HISS run on Co2Ge (Pnma), (100) surface, 7.4 Å film (remark: doubtful) finished: electron work function = 4.5 eV